Computed values

## an O vacancy near the interface of amorphous SiO2 on amorphous InGaZnO4, 0.7 Å into the amorphous InGaZnO4 from interface 2, total charge +1, reaction: H in the O vacancy → the vacancy + H on a nearby anion
HSE06 results
remark: one path at one site in one model; the reactants have a lower arrangement; not checked against measurements
forward activation energy: 1.35 eV

## SiO2 on fully strained Si0.75Ge0.25(001) (a∥ = a_Si), Si dangling bond (backed by two Si and one Ge, a model of the Pb1 centre) near the interface, 1.0 Å into the Si0.75Ge0.25 from interface 1, total charge +1, reaction: Si-H + H on an anion → bare Si + H2
HSE06 results
remark: one path at one site in one model; the H2 is bound to the site; the reactants have a lower arrangement; this method missed its lab check
forward activation energy: 0.31 eV
ΔE_rxn: 0.19 eV

## Si_3≡C• defect near the interface of SiO2 on the polar faces of 4H-SiC, 0.8 Å into the 4H-SiC from interface 2, the C face, (000-1), of 4H-SiC against SiO2, total charge 0, reaction: C• + H2O → C-OH + H
LC-ωPBE results
remark: one path at one site in one model; the released atom ends up bonded, not free; an end point may not be fully relaxed; the path dips below its start; not checked against measurements
forward activation energy: 3.31 eV
ΔE_rxn: 2.18 eV

## SiO2 on (110) silicon, Si dangling bond (backed by three Si, a centre of the Pb family) near the interface, 0.8 Å into the Si from interface 2, total charge 0, reaction: Si• + H2 → Si-H + H
HISS results
remark: one path at one site in one model; the released atom ends up bonded, not free; the same calculation in HSE06 missed its lab check
forward activation energy: 1.19 eV
reverse energy barrier: 0.44 eV
ΔE_rxn: 0.75 eV

## a Si dangling bond (backed by two Ge and one Si) near the interface of HfO2/SiO2 on Si0.75Ge0.25(001) strained to Si, 0.6 Å into the Si0.75Ge0.25 from interface 4, the lower (001) face of Si0.75Ge0.25 against SiO2, total charge 0, reaction: Si• + HF → Si-F + H
HISS results
remark: one path at one site in one model; a route with other bond changes is lower; the released atom ends up bonded, not free; not checked against measurements
forward activation energy: 1.86 eV
reverse energy barrier: 1.82 eV